Crystal & Space group & Case & Theory & Remark & Result \\
\hline
PtPd2Ni5 & Pmm2 & neutral missing nickel atom (v_Ni) (site 4 of 5), cell size N_atoms = 32 & r²SCAN+rVV10 & doubtful: the cells may be in different spin or electronic states, so their differences needn't come from the stated change & average DOS within approximately ±0.4 eV of the Fermi level 1.066 states/eV per atom; spin polarisation in the vicinity of the Fermi level -68.80 %; cell spin magnetic moment 20.2 Bohr magnetons \\
AgBiF5 & C2/c & - & r2SCAN meta-GGA & - & average DOS within approximately ±0.4 eV of the Fermi level 0.246 states/eV per atom \\
Re3As7 & Im-3m & Sb substituting for As (next to 1 As and 3 Re), 1 in 28 & HSE06 hybrid DFT & - & average DOS within approximately ±0.4 eV of the Fermi level 0.369 states/eV per atom \\
GaB3N2P2 & Cm & zinc substitutional on gallium (Zn_Ga) (3-fold site), 1-in-4 replacement & r2SCAN meta-GGA & - & average DOS within approximately ±0.4 eV of the Fermi level 0.035 states/eV per atom \\
HfAuAl & P-6m2 & neutral missing aluminum atom (v_Al), cell size N_atoms = 36 & SCAN+rVV10 & doubtful & average DOS within approximately ±0.4 eV of the Fermi level 0.510 states/eV per atom \\
Ti2MoPd & P4/mmm & manganese substitutional on molybdenum (Mn_Mo), 1-in-8 replacement & MS-PBEl & - & average DOS within approximately ±0.4 eV of the Fermi level 0.703 states/eV per atom \\
La7Bi3N2 & I4/mmm & neutral antisite bismuth on the lanthanum sublattice (Bi_La) (site 1 of 3), cell size N_atoms = 24 & r2SCAN meta-GGA & - & average DOS within approximately ±0.4 eV of the Fermi level 0.683 states/eV per atom \\
Au5Sn & R32 & antimony substitutional on gold (Sb_Au) (next to 9 Au and 3 Sn), 1-in-20 replacement & HISS & doubtful & average DOS within approximately ±0.4 eV of the Fermi level 0.213 states/eV per atom \\